C2H5AgN2O5 in P2_1, no. 4 by r2SCAN+rVV10 -> energy spacing of the two uppermost valence bands 0.00 eV
AgScP2O7 in C2, no. 5 by DFT-r2SCAN -> energy spacing of the two uppermost valence bands 0.86 eV
Ba2PaScAs4 in P2/m, no. 10 by r2SCAN+rVV10 -> energy spacing of the two uppermost valence bands 0.33 eV
SrPtH3 in C2/c by DFT-r2SCAN -> energy spacing of the two uppermost valence bands 0.01 eV
BaZn(CO3)2 in R-3 by DFT-r2SCAN -> energy spacing of the two uppermost valence bands 0.01 eV
RbInOSe in Pmc2_1, no. 26 by r2SCAN+rVV10 -> energy spacing of the two uppermost valence bands 0.14 eV
Ba2PoF8 in Imm2, no. 44 by DFT-r2SCAN -> energy spacing of the two uppermost valence bands 0.56 eV
B-Nb2O5 in C2/c by DFT-r2SCAN -> energy spacing of the two uppermost valence bands 0.16 eV
RbTl2TmCl6 in R-3, no. 148 by r2SCAN+rVV10 -> energy spacing of the two uppermost valence bands 0.15 eV
ZnBeS2 in P-4m2, no. 115 by DFT-r2SCAN -> energy spacing of the two uppermost valence bands 0.00 eV
ScH2Cl3 in P6_3/mmc, no. 194 by r2SCAN+rVV10 -> energy spacing of the two uppermost valence bands 0.25 eV
Nb2Se9 in C2/c by r2SCAN+rVV10 -> energy spacing of the two uppermost valence bands 0.00 eV
Cs2RbGaBi2 in Ibam, no. 72 by r2SCAN+rVV10 -> energy spacing of the two uppermost valence bands 0.05 eV
TlBa2LaSe4 in P2/m, no. 10 by r2SCAN+rVV10 -> energy spacing of the two uppermost valence bands 0.82 eV
Ag2AlBSe4 in I-4, no. 82 by DFT-r2SCAN -> energy spacing of the two uppermost valence bands 0.29 eV
Sr5Si2P6 in Pbam by r2SCAN+rVV10 -> energy spacing of the two uppermost valence bands 0.00 eV
(ClO2)BF4 in Cc by r2SCAN+rVV10 -> energy spacing of the two uppermost valence bands 0.00 eV
C13H17ClN2O3S in P-1, no. 2 by r2SCAN+rVV10 -> energy spacing of the two uppermost valence bands 0.19 eV
C12H17N3O7 in P-1, no. 2 by r2SCAN+rVV10 -> energy spacing of the two uppermost valence bands 0.21 eV
KBiTeO6 in P312, no. 149 by DFT-r2SCAN -> energy spacing of the two uppermost valence bands 0.01 eV
Pb2GeF8 in C2/m, no. 12 by DFT-r2SCAN -> energy spacing of the two uppermost valence bands 0.03 eV
SrAl2O4 in Ama2, no. 40 by DFT-r2SCAN -> energy spacing of the two uppermost valence bands 0.14 eV
K2CaI2Br2 in Immm, no. 71 by r2SCAN+rVV10 -> energy spacing of the two uppermost valence bands 0.16 eV
K3Sc(PO4)2 in P-3, no. 147 by DFT-r2SCAN -> energy spacing of the two uppermost valence bands 0.00 eV